When a slab of hexagonal wurtzite ZnO(0001) in contact on both sides with the (0001) surface of short-circuited zirconium electrodes (film 8 cation planes thick, hcp Zr electrodes strained to fit it, single polarization domain) is calculated with HSE06 band edges on the r2SCAN+rVV10 line-up (remark: this method missed its lab check; an interface reacted; sensitive to the k-mesh; a band edge is near the Fermi level in r2SCAN+rVV10, so carriers may spill into the film), the conduction-band offset from the electrode Fermi level (P away from the interface) is 0.26 eV, the electron Schottky barrier height with polarization pointing toward the interface is 0.17 eV, the hole Schottky barrier height with polarization pointing away from the interface is 2.29 eV and the p-type SBH (polarization into the interface) is 2.38 eV. When the third stable intermediate on the aqueous H3PO4 pathway for Si-N bond breaking in Si(NH2)2(OH)-NHSiH3 as a cluster model of silicon nitride (6 further explicit waters, etchant at 1 mol/L, associative path; at this point: adduct) is calculated with B3LYP-D4/C-PCM, the internuclear distance of the scissile Si–N bond to the leaving group is 1.780 Å. We ran HISS on arsenic vacancy (V_As) in the vicinity of the Al2O3/In0.5Ga0.5As(110) interface (interface 1, upper (110) surface of In0.5Ga0.5As adjoining Al2O3: site 5.0 Å within In0.5Ga0.5As, bonded to 2 Ga + 2 In) (remark: one site in one model; one charge is only metastable; includes a wider rearrangement of the stack; the same calculation in HSE06 missed its lab check) and found that its (+1/0) charge transition level above the VBM of In0.5Ga0.5As is 0.97 eV. When the rearranged defect that replaces one Pd with C in PdSi (Pnma) is calculated with PBEsol (remark: not checked against measurements; a lower pair with a displaced host atom isn't counted), the E_f − E_f,min for C sites, Pd-rich limit bounded by zero native defect formation energy is 0.00 eV, the E_f − E_f,min for C sites, Si-rich limit bounded by zero native defect formation energy is 0.00 eV and the defect formation energy relative to the lowest-energy C site, with chemical potentials halfway between their extremes is 0.00 eV. We ran r2SCAN on C on Si's site next to a vacancy of N in β-Si3N4 (P63/m) (on the N site with 3 Si neighbours at a mean 1.74 Å, net spin 1 μB at charge 0 and 0 μB at charge -1, in a metastable form at charge 0) (remark: such barriers missed their lab check, and real ones can be far lower) and found that its classical thermal barrier for electron capture from the 1D configuration-coordinate model, starting charge state 0 is 0.46 eV, its electron capture barrier from Marcus theory (initial charge state 0) is 0.24 eV, its E_b,p (classical, CC diagram, q = -1 before capture) is 0.92 eV and its activation barrier for capture of a hole at charge -1, Marcus model is 0.79 eV. We ran PBEsol on a rutile TiO2/HfO2 (100) superlattice (space group P2, 7 then 1 cation planes repeated, stress-free, crystal axes of the rutile prototype) (remark: the same calculation in r2SCAN+rVV10 missed its lab check; the rutile cell can't hold a distortion that may lower it; functionals disagree on whether it's polar; the cell is polar, so this may be a frozen ferroelectric's response; undoped rutile TiO2 comes out much too soft) and found that its soft-mode frequency ω_s in the a direction is 146 cm^-1, its soft-mode wavenumber along b is 129 cm^-1, its ω_soft (E ∥ c) is 86 cm^-1, its ratio of the soft-mode dielectric strength to the ionic permittivity along a is 0.56, its soft-mode share of the b-axis lattice permittivity is 0.11 and its c-axis soft-mode contribution normalized to the c-axis ionic dielectric constant is 0.15. When atomic H adsorbed on Ni-terminated δ-Ni2Si(100) (axes b < a < c) precovered with 11.5 H per nm² (1.05 nm² cell) is calculated with RPBE//rev-vdW-DF2 (remark: the same calculation in rev-vdW-DF2 missed its lab check on clean surfaces), the formation energy referenced to gas-phase H2 is 0.24 eV and the adsorption energy difference from the bare surface (positive if weaker) is 0.42 eV. We ran ωB97M-V//ωB97X-D3(BJ) on an intermediate of the gas-phase ligand exchange Pt(CH2CHCH2)2 + SiH3N(CH3)2 → Pt(CH2CHCH2)(N(CH3)2) + SiH3CH2CHCH2 (in the singlet state, with the new bonds and those yet to be cleaved) (remark: not checked against measurements) and found that its 298 K enthalpy referenced to the isolated reactants is 44.2 kJ mol⁻¹. When monoclinic (P21/c) HfO2 with Sc on 6.25% of the cation sites and Mo on 3.12% of the cation sites (stress-free, one quasi-random Hf29Sc2MoO64 cell) is calculated with HSE06 (remark: not checked against measurements), the average high-frequency dielectric constant ε_∞ is 4.35. When an orthorhombic (Pca2_1) ZrO2(001) ferroelectric capacitor with Mo(110) electrodes at zero bias (10 cation monolayers, bcc molybdenum epitaxially strained to the film, atomically sharp interfaces, single domain, P measured from cubic fluorite) is calculated with TASK on r2SCAN+rVV10 geometries (remark: the same calculation in HSE06 missed its lab check), the conduction-band offset from the electrode Fermi level (P away from the interface) is 1.71 eV, the electron Schottky barrier height with polarization pointing toward the interface is 1.69 eV, the hole Schottky barrier height with polarization pointing away from the interface is 3.40 eV and the p-type SBH (polarization into the interface) is 3.42 eV. When BCl3 adsorbed on GaN(0001), with three F for every four top Ga atoms (coverage 0.95 per nm², intact) is calculated with r2SCAN+rVV10 (remark: the slab has an unscreened polarization field; a bond of the surface opens), the E_def,surf is 1.73 eV, the E_def(adsorbate) is 1.85 eV, the adsorbate-surface interaction energy E_int at the adsorbed geometry is -5.54 eV, the dispersion component of the adsorption energy from the nonlocal correlation functional is -0.43 eV, the ΔZPVE upon adsorption is 0.04 eV and the maximum harmonic frequency of the adsorbate is 975 cm^-1. We ran HSE06 on r2SCAN geometries on one Pt interstitial in FSG (SiOF) with 7% F (defect charge -1, E_F at mid-gap, mean over cells (lowest-energy site in each)) (remark: not checked against measurements; the glass is a bond-switching model) and found that its solution energy with a gas-phase Pt atom as reference is 0.72 eV.